Simulation summary

Ru5 Ta2 W1 (space group Fmm2, No. 42)
functional: DFT-r2SCAN
density of states within about 0.4 eV of the Fermi level: 0.821 states/eV per atom
highest zone-centre vibration of the computed cell: 248.5 cm⁻¹

B1 Ge2 Hf6 (space group P31m, No. 157), W on the Hf site (14-fold site), 1 in 18
functional: HSE12s
density of states within about 0.4 eV of the Fermi level: 0.330 states/eV per atom